DFT results

[r2SCAN with HSE06 band edges] monoclinic ZrO2 (P21/c), Cr on Zr's site (remark: such peaks were too low in GaN; this method missed its lab check on levels): emission peak energy for radiative electron capture in charge state 0 = 2.21 eV
[r²SCAN] β-Ga₂O₃:Mo (C2/m) with [Mo] = 1.6×10²¹ cm⁻³ (4.17% of the Ga sites), periodic array of neutral dopants, site beside 6 O, at the undoped r2SCAN lattice, no spin-orbit coupling (remark: not checked against measurements): molybdenum character of the conduction band edge = 1.4 %, conduction band edge spin splitting (minority minus majority) = 0.021 eV
[r²SCAN] Pca2₁ ZrO₂ with 6.25% Nb on cation sites and 3.12% N on anion sites, stress-free, one quasi-random Zr30Nb2O62N2 cell, single domain, axis 1 the long one and 3 along the polarization as counted from fluorite (remark: not checked against measurements): piezoelectric coefficient d33 = -1.6 pm/V, piezoelectric coefficient d31 = -5.6 pm/V, piezoelectric coefficient d32 = -3.4 pm/V, piezoelectric coefficient d15 = -5.1 pm/V, piezoelectric coefficient d24 = 9.8 pm/V, thin-film piezoelectric coefficient d33,f along c, substrate-clamped = -4.07 pm/V
[HSE06 on r2SCAN+rVV10 geometries] Sc-doped tetragonal (P42/nmc) Hf₀.₅Zr₀.₅O₂ with Sc on 6.25% of cation sites and compensating vacancies on 1.56% of O sites, stress-free, one quasi-random Hf15Zr15Sc2O63 cell (remark: the same calculation in r2SCAN+rVV10 missed its lab check): relative energy (polar Pca2_1 phase = 0) = 36.8 meV per formula unit
[r2SCAN+rVV10//rev-vdW-DF2] the reaction NHN* → NH* + N* on Mo/N-terminated β-Mo2N(001) (remark: the same calculation in rev-vdW-DF2 missed its lab check): transition-state energy relative to the adsorbed reactant = 1.09 eV
[DD-PBE0 on HSE06 geometries] diamond cubic Si, substitutional platinum impurity (PtSi), charge -1, spin 1/2, about C1 symmetry, nucleus: Si with 1 Pt at 2.31 Å and 3 Si at 2.31 to 2.41 Å, 2.31 Å from the atom with the most spin (remark: not the lowest state that a search found; the ground state is unsure; rough, as it's sensitive to the k-mesh; the isotropic part lacks core polarization): ²⁹Si Fermi contact term = 21.2 MHz, silicon-29 dipolar hyperfine coupling constant (A∥ − A_iso)/2 = 1.32 MHz
[ωB97X-D3(BJ)] gaseous Si(CH2tBu)Cl3, name: trichloro(neopentyl)silane: ZPE correction = 4.278 eV
[HISS] 4H-SiC (P63mc), O on C's site next to a vacancy of Si, on the hexagonal site of C and the quasi-cubic site of Si, net spin 1 μB at charge -1 and 0 μB at charge -2 (remark: such values missed their lab check): Franck–Condon shift d_FC in charge state -1, from the geometry of charge state -2 = 0.46 eV, Huang–Rhys factor in charge state -1, starting from the geometry of charge state -2 = 6.0, energy of the effective phonon mode at charge -1, 1D configuration coordinate for the -1/-2 transition = 69 meV, Franck–Condon shift d_FC in charge state -2, from the geometry of charge state -1 = 0.47 eV, Huang–Rhys factor in charge state -2, starting from the geometry of charge state -1 = 6.0, energy of the effective phonon mode at charge -2, 1D configuration coordinate for the -1/-2 transition = 73 meV
[r2SCAN+rVV10] dried amorphous SiO2, with strained, exposed Si and 1.4 free OH per nm², reaction O-H* + HfCl4 → O-HfCl3* + HCl (first ligand exchange), 1.45 nm² cell (remark: one patch of a glass that a learned potential made): ZPE shift of the forward reaction barrier, from the adsorbed state = -0.14 eV, change in the transition-state energy on including ZPE, versus separated reactants = -0.12 eV, zero-point vibrational contribution to ΔE_ads in the pre-reaction state = 0.02 eV, ΔE_ZPE of the overall reaction, from separated reactants to separated products = -0.12 eV
[LAK ΔSCF on r2SCAN geometries] InGaZnO₄ (amorphous, low density, 4.75 g/cm³), Ga atom (with a share of the trapped electrons; neighbours O at 1.84, 1.88 and 1.88 Å; nearest metal In at 2.64 Å; 4.38 Å from the defect) at an O vacancy holding one H (charge -1; as H on metal; the missing O was bonded to 1 In, 1 Ga and 2 Zn; nearest metals Zn at 1.7 Å, Ga at 2.0 Å, Zn at 2.3 Å, In at 2.5 Å and Zn at 3.2 Å) (remark: not checked against measurements; a learned potential made the glass; it may ionize in a larger cell; metals trap two of the electrons, and in HSE06 such forms are almost never as stable as charge +1; without the cell's charged background, about 0.2 eV higher per unit of positive charge): ΔE_B(Ga 2p) with respect to the pristine-film Ga average = -1.06 eV
[optB88-vdW//rev-vdW-DF2] the reaction SiHN(CH3)2* → SiN(CH3)2* + H* on Mo(321) (remark: the same calculation in rev-vdW-DF2 missed its lab check): transition-state energy relative to the adsorbed reactant = 0.09 eV
[r2SCAN+rVV10] free-standing HfO₂ slab (parent phase: monoclinic P21/c, orientation: (1̄11), cation layers: 8), with 4 H2O taken up on each face per 44 Å² cell (remark: this method missed its lab check): surface formation energy (mean of both faces, relative to the crystal and free H2O at 0 K) = -0.40 J m-2, reaction energy per H₂O taken up by the bare film (negative if exothermic) = -1.293 eV
[optB88-vdW//r2SCAN+rVV10] pristine Ru(0001), reaction Ru(tmm)(CO)3 → Ru(tmm)(CO)3* (between the inhibitors; Ru(tmm)(CO)3 = tricarbonyl(trimethylenemethane)ruthenium) at a full inhibitor layer of trimethylamine (bound by NMe3 → C3H8N* + ½ H2; 3.2 per nm²), less one molecule per cell,, 1.57 nm² cell (remark: not checked against measurements; the top may be a constrained point on the way into the layer): transition-state energy relative to the separated reactants = -0.54 eV, activation energy E_a referenced to the adsorbed state = 0.36 eV
[r2SCAN-D4//ωB97X-D3(BJ)] the gas-phase dissociative electron attachment e⁻ + Ru(allyl)(CO)2 → Ru(CO)2 + allyl⁻ (remark: not checked against measurements): reaction threshold energy from thermochemistry at 0 K = 2.69 eV
[r2SCAN+rVV10] InF₃ (011̄2), reaction In(NMe2)* + F* + Ga(NMe2)3(g) → In(NMe2)2* + GaF(NMe2)2(g) at a top In atom (originally bonded to 6 F), 1.17 nm² cell (remark: not checked against measurements): ligand uptake energy (negative = exothermic) = 0.10 eV
[HSE06 ΔSCF] Al₂O₃-covered Al₀.₂₅Ga₀.₇₅N(0001), O atom (bonded to 2 Al at 1.71 to 1.72 Å with an angle of 137°; 5.1 Å from the defect's centre; 1.5 Å into the amorphous Al2O3 from the interface at the N face (000-1) of Al0.25Ga0.75N) at an O vacancy (charge 0; 1.1 Å into the amorphous Al2O3 from the interface at the N face (000-1) of Al0.25Ga0.75N) in a stack (remark: atoms' shifts narrowly missed their lab check; one small model of the interface; the glass has partly ordered; atoms move off their sites): O 1s core-level shift relative to the same atom in the defect-free structure = 0.05 eV
[r2SCAN+rVV10] polar orthorhombic (Pca21) Hf0.5Zr0.5O2 with Al on 6.25% of the cation sites and compensating vacancies on 1.56% of the O sites, (001) film at -1% biaxial strain, one quasi-random Hf15Zr15Al2O63 cell, uniform polarization reversal with oxygen crossing the cation planes, through Pbcm: average relative displacement of anions and cations on polarization reversal = 0.744 angstrom, path-averaged dynamical charge of the anion = -1.99 e
[HSE06 on r2SCAN geometries] amorphous indium gallium zinc oxide with an atomic ratio of In:Ga:Zn = 2:1:3, Zn atom (bonded to 4 O; 3.86 Å from the defect) at an O vacancy holding two H (charge 0; as two H on metals; the missing O was bonded to 1 In, 1 Ga and 2 Zn; nearest metals Ga at 1.9 Å, Zn at 2.1 Å, Zn at 2.1 Å, In at 2.4 Å and Zn at 3.3 Å) (remark: such values missed their lab check; a learned potential made the glass): QCC C_Q for Zn-67 = 25.8 MHz
[harmonic transition-state theory on optB88-vdW//rev-vdW-DF2] the reaction CH3O* → CH3* + O* on Si-terminated NbSi2(10-12) (remark: the same calculation in rev-vdW-DF2 missed its lab check on barriers; the surface itself rearranges; a structure isn't fully relaxed): log10 of the reverse rate coefficient in s⁻¹ per surface site at 300 °C, for unit coverages of the reacting species = -8.4
[transition-state theory on r2SCAN+rVV10] organosilicate glass (SiCOH) with 25% of its bridges as Si-CH₂-Si (Si₃₂C₁₆O₄₈H₃₂ model), one Xe atom, at one cell's bottleneck, in a ring of 8 Si, 1 C and 7 O atoms, centred 1.81 Å from the nearest atom of the undisturbed glass, closest contact Xe to H 2.71 Å (remark: not checked against measurements; the glass is a bond-switching model; may hold only below about 10^4 Pa; uncertain by an order of magnitude or more; a real film may be far more permeable): cell-specific log10 permeability (mol/(m s Pa), dilute gas, T = 25 °C) = -34.6
[B2GP-PLYP-D3(BJ)//ωB97X-D3(BJ)] gas-phase dissociative electron attachment e⁻ + BMeBr2 → BBr2⁻ + CH3 (remark: not checked against measurements): reaction threshold energy from thermochemistry at 0 K = 2.89 eV
[transition-state theory on r2SCAN-D4//PBE0-D3(BJ) with Lindemann falloff] gas-phase reaction Mo((CH3)3CN)2Cl2 → Mo((CH3)3CN)(NH)Cl2 + CH3C(CH2)CH3 (remark: the same calculation in ωB97M-V missed its lab check on main-group rates): log10(k_uni/s⁻¹) at 300 °C, 100 Pa N₂ buffer gas = -5.9
[r2SCAN+rVV10] single Ru atom on freestanding pristine monolayer GaS, where it lands, in a periodic sheet of 64 atoms: E_HOMO vs. vacuum level on the side with the atom = -4.52 eV, lowest unoccupied molecular orbital (LUMO) energy with respect to the vacuum on the atom's side of the sheet = -3.49 eV
[r2SCAN with HSE06 band edges] α-Si₃N₄ (P31c), silicon-site gadolinium (GdSi), on the 6c site with 4 N neighbours at a mean 1.74 Å, in the growth that favours it most, with chemical potentials relative to the elements of -3.14 eV for Gd and -1.6 eV for Si (remark: not converged with the cell's size; the guest's 4f shell is frozen; not checked against measurements): defect formation energy of the +1 charge state for E_F at the valence band edge = 3.03 eV, defect formation energy of the -1 charge state for E_F at the valence band edge = 6.65 eV, midgap formation energy = 3.58 eV